Calculated properties

CoPd4 intermetallic (I4/m, No. 87)
functional: r²SCAN
energy by which FM order is favored over the best competing order: -84.1 meV per magnetic atom

lithium manganese germanide LiMn2Ge (P4/mmm, No. 123)
functional: r²SCAN
energy by which FM order is favored over the best competing order: -129 meV per magnetic atom

Mn3O5 (P2/c)
functional: r2SCAN+U
energy by which FM order is favored over the best competing order: 13 meV per magnetic atom

iron oxide FeO (C2/c, No. 15)
functional: r2SCAN+U
energy by which FM order is favored over the best competing order: -52 meV per magnetic atom

potassium scandium vanadium oxide KScV3O5 (Pm, No. 6)
functional: r2SCAN+U
energy by which FM order is favored over the best competing order: -228 meV per magnetic atom

LaTiOsO6 (P42/m)
functional: r²SCAN
energy by which FM order is favored over the best competing order: -176 meV per magnetic atom

potassium manganese oxide K2MnO3 (Cmcm, No. 63)
functional: r2SCAN+U
energy by which FM order is favored over the best competing order: -89.8 meV per magnetic atom

Ba2PdTeO6 (Fm-3m, No. 225)
functional: r²SCAN
energy by which FM order is favored over the best competing order: -152.8 meV per magnetic atom

Fe2O2(OH)Cl (Pmn21, No. 31)
functional: r2SCAN+U+rVV10
energy by which FM order is favored over the best competing order: -208 meV per magnetic atom

potassium manganese oxide KMnO2 (P21/m, No. 11)
functional: r2SCAN+U+rVV10
energy by which FM order is favored over the best competing order: -46.7 meV per magnetic atom

cesium chromium fluoride CsCr2F6 (Imma, No. 74)
functional: r²SCAN
energy by which FM order is favored over the best competing order: 6.9 meV per magnetic atom

rubidium nickel manganese chloride Rb2NiMnCl6 (P4/mmm, No. 123)
functional: r2SCAN+U+rVV10
energy by which FM order is favored over the best competing order: -91.1 meV per magnetic atom

lithium copper fluoride Li2CuF4 (Cmce, No. 64)
functional: r²SCAN
energy by which FM order is favored over the best competing order: -65.8 meV per magnetic atom

RuPt3 intermetallic (Pm-3m, No. 221)
functional: r²SCAN
energy by which FM order is favored over the best competing order: -139 meV per magnetic atom

cadmium iron oxide CdFeO3 (P-1, No. 2)
functional: r2SCAN+U
energy by which FM order is favored over the best competing order: -57 meV per magnetic atom

calcium scandium molybdenum oxide CaScMoO4 (Imma, No. 74)
functional: r2SCAN+U
energy by which FM order is favored over the best competing order: -42.8 meV per magnetic atom

KLaNbMoO6 (C2/m)
functional: r²SCAN
energy by which FM order is favored over the best competing order: -115 meV per magnetic atom

NiMnAl2O6 (R3)
functional: r2SCAN+U
energy by which FM order is favored over the best competing order: -48 meV per magnetic atom

Nb3Se2I4 (Cc, No. 9)
functional: r2SCAN+rVV10
energy by which FM order is favored over the best competing order: -7 meV per magnetic atom

actinium manganese palladium oxide Ac2MnPdO6 (Fm-3m, No. 225)
functional: r2SCAN+U
energy by which FM order is favored over the best competing order: -95 meV per magnetic atom

bismuth iron oxide BiFeO3 (Cm, No. 8)
functional: r²SCAN
energy by which FM order is favored over the best competing order: -208 meV per magnetic atom

Mn2SiO4 (Pc)
functional: r²SCAN
energy by which FM order is favored over the best competing order: -127 meV per magnetic atom

FeOCl·H2O (P21, No. 4)
functional: r2SCAN+rVV10
energy by which FM order is favored over the best competing order: -301 meV per magnetic atom

cubic CoO (Fm-3m, No. 225)
functional: r2SCAN+U
energy by which FM order is favored over the best competing order: -66 meV per magnetic atom